fluorinated MgO(111), with 13.1 bridging F per nm², recoil ejection of MgF from the surface, kick along the outward normal to the group MgF as a whole with ligands that it shared with its neighbours, which has 3 Mg-O, 2 Mg-F and 2 F-Mg bonds to the surface and whose Mg lies 0.96 Å below the highest atom, 0.91 nm² cell at 0 K by r2SCAN molecular dynamics (remark: not checked against measurements; it probably has to squeeze past another atom; the threshold for a recoil of one of its atoms alone could be quite different) → threshold recoil energy 13.8 eV, recoil threshold energy normalised by the frozen-atom removal energy 1.26
Si(111), with one H on each top Si atom, then modified (added HCl: 2.6 per nm²), recoil ejection of Cl from the surface, kick along the outward normal to the Cl atom, which has 1 Cl-Si bond to the surface and is outermost, 1.15 nm² cell at 0 K by r2SCAN molecular dynamics (remark: this method missed its lab check on differences between elements' cohesive energies) → threshold recoil energy (at which the Cl leaves as Cl3Si) 3.90 eV
fluorinated monoclinic HfO2(001), with 7.6 bridging F per nm², recoil ejection of O from the surface, T = 0 K, cell area A = 1.06 nm², outward recoil ⊥ surface, O bound to 2 substrate Hf atoms, height −0.21 Å relative to the topmost atom by r2SCAN molecular dynamics (remark: not checked against measurements) → threshold recoil energy 10.4 eV, recoil threshold energy normalised by the frozen-atom removal energy 1.06
monolayer MoSe$_2$, recoil ejection of Se from the surface, outward normal impulse on an outermost selenium atom bound to the surface via 3 molybdenum neighbors, 1.51 nm² simulation cell at 0 K by r2SCAN molecular dynamics (remark: not checked against measurements) → threshold recoil energy 6.06 eV, recoil threshold energy normalised by the frozen-atom removal energy 1.07
F/TiN(100) at a coverage of 22.4 atoms/nm² on the initially bare surface, recoil ejection of F from the surface, fluorine at the very top of the slab, attached through 1 F–Ti bond, recoiling perpendicularly outward, 0 K, 0.71 nm² cell by r2SCAN molecular dynamics (remark: not checked against measurements) → threshold recoil energy 5.77 eV, recoil threshold energy normalised by the frozen-atom removal energy 1.09
rearranged form of fluorinated β-Ga2O3(010), with terminal F and bridging F, recoil ejection of F from the surface, fluorine at the very top of the slab, attached through 1 F–Ga bond, recoiling perpendicularly outward, 0 K, 1.37 nm² cell by r2SCAN molecular dynamics (remark: not checked against measurements) → threshold recoil energy 5.59 eV, recoil threshold energy normalised by the frozen-atom removal energy 1.08
rearranged form of bare β-Si3N4(0001), recoil ejection of N from the surface, kick 25° from the outward normal at a random open azimuth to the N atom, which has 2 N-Si bonds to the surface and is outermost, 1.50 nm² cell at 0 K by r2SCAN molecular dynamics (remark: not checked against measurements) → threshold recoil energy 9.72 eV, recoil threshold energy normalised by the frozen-atom removal energy 1.30
pristine Si$_{0.5}$Ge$_{0.5}$(100) in the p(2×2) asymmetric-dimer configuration, recoil ejection of Ge from the surface, kick along the outward normal to the Ge atom, which has 2 Ge-Ge and 1 Ge-Si bonds to the surface and is outermost, 1.22 nm² cell at 0 K by r2SCAN molecular dynamics (remark: not checked against measurements) → threshold recoil energy 7.32 eV, recoil threshold energy normalised by the frozen-atom removal energy 1.34
monolayer of MoS2, with one top S in 16 missing, recoil ejection of S from the surface, outward normal impulse on an outermost sulfur atom bound to the surface via 3 molybdenum neighbors, 1.40 nm² simulation cell at 0 K by r2SCAN molecular dynamics (remark: not checked against measurements) → threshold recoil energy 6.43 eV, recoil threshold energy normalised by the frozen-atom removal energy 1.06
initially bare Mo(110), then modified (added Cl: 3.6 per nm²), recoil ejection of Cl from the surface, kick along the outward normal to the Cl atom, which has 3 Cl-Mo bonds to the surface and is outermost, 0.84 nm² cell at 0 K by r2SCAN molecular dynamics (remark: this method missed its lab check on differences between elements' cohesive energies) → threshold recoil energy 4.59 eV, recoil threshold energy normalised by the frozen-atom removal energy 1.03
initially adsorbate-free Cu(111) slab with F added at an areal density of 4.6 nm⁻², recoil ejection of CuF from the surface, kick along the outward normal to the group CuF as a whole with ligands that it shared with its neighbours, which has 9 Cu-Cu and 2 F-Cu bonds to the surface and whose Cu lies 1.45 Å below the highest atom, 0.66 nm² cell at 0 K by r2SCAN molecular dynamics (remark: this method missed its lab check on differences between elements' cohesive energies; may be off, as the trajectory didn't conserve energy well; the threshold for a recoil of one of its atoms alone could be quite different) → threshold recoil energy 5.11 eV, recoil threshold energy normalised by the frozen-atom removal energy 0.98
α-cristobalite SiO2(101) with 4.9 Si-CH3 per nm², recoil ejection of H from the surface, kick along the outward normal to the H atom, which has 1 H-C bond to the surface and is outermost, 1.63 nm² cell at 0 K by r2SCAN molecular dynamics (remark: not checked against measurements) → threshold recoil energy 5.06 eV, recoil threshold energy normalised by the frozen-atom removal energy 1.05
Ge(100)-(2×1), with one SH and one H on each dimer, and every SH on the same side of the row, recoil ejection of SH from the surface, SH recoiling as a unit along the outward normal, bound to the surface by 1 S–Ge bond, its S initially 0.23 Å below the uppermost atom, 1.28 nm² supercell at 0 K by r2SCAN molecular dynamics (remark: this method missed its lab check on differences between elements' cohesive energies) → threshold recoil energy 3.24 eV, recoil threshold energy normalised by the frozen-atom removal energy 1.09
clean (100) surface of tungsten, recoil ejection of W from the surface, kick along the outward normal to the W atom, which has 9 W-W bonds to the surface and is outermost, 0.80 nm² cell at 0 K by r2SCAN molecular dynamics (remark: this method missed its lab check on differences between elements' cohesive energies; r2SCAN probably overstates the slab's magnetism; the free atom's calculated spin isn't the real one's) → threshold recoil energy 8.55 eV, recoil threshold energy normalised by the frozen-atom removal energy 1.09
bare (110)-oriented In$_{0.5}$Ga$_{0.5}$As surface, recoil ejection of As from the surface, kick along the outward normal to the As atom, which has 2 As-In and 1 As-Ga bonds to the surface and is outermost, 1.46 nm² cell at 0 K by r2SCAN molecular dynamics (remark: not checked against measurements) → threshold recoil energy 6.87 eV, recoil threshold energy normalised by the frozen-atom removal energy 1.32
rearranged form of amorphous InGaZnO4 with OH, recoil ejection of OH from the surface, OH recoiling as a unit along the outward normal, bound to the surface by 1 O–Ga bond, its O initially 1.33 Å below the uppermost atom, 1.16 nm² supercell at 0 K by r2SCAN molecular dynamics (remark: not checked against measurements; a learned potential made the glass; the threshold for a recoil of one of its atoms alone could be quite different) → threshold recoil energy 5.27 eV, recoil threshold energy normalised by the frozen-atom removal energy 1.15